Calculations on a nickel substitutional on scandium (NiSc) in cubic scandia (8a site, CN = 6 (O), d_avg = 2.12 Å) with HSE06 hybrid DFT (remark: less sure for a partly filled d or f shell; a charge may not be stable; the carriers may be the host's own; the host's gap may be too narrow; this method missed its lab check) yield a (3+/+) defect level above the top of the valence band of 0.19 eV and a (3+/+) defect level below the bottom of the conduction band of 5.52 eV.
Calculations on a tungsten substitutional on hafnium neighboring the hydrogen interstitial (W_Hf–H_i) in HZO (HfZrO4) (space group Pc) (M_tot = 2 μ_B at q = +1, M_tot = 1 μ_B at q = 0, metastable state at q = 0) with HISS (remark: this method missed its lab check) yield a (+/0) defect level above the top of the valence band of 5.62 eV and a donor ionization energy (+/0) of 0.87 eV.
Calculations on a germanium substitutional on lead (GePb) in orthorhombic perovskite PZO (space group Pbam) (4g Wyckoff position, first coordination shell of 4 oxygen atoms at an average distance of 2.50 Å) with r2SCAN with HSE06 band edges (remark: the host's gap is unsure) yield a (2+/0) defect level above the top of the valence band of 1.63 eV and a (2+/0) defect level below the bottom of the conduction band of 2.22 eV.
With HSE06 hybrid DFT, we obtain for a silicon vacancy neighboring the hydrogen interstitial (V_Si–H_i) in quartz (silica) (space group P3_221) (M_tot = 1 μ_B at q = -2, M_tot = 0 μ_B at q = -3, metastable state at q = -2) (remark: one charge is never the lowest (negative U); an unsure charge correction) a (2-/3-) defect level above the top of the valence band of 4.20 eV and a (2-/3-) defect level below the bottom of the conduction band of 3.63 eV.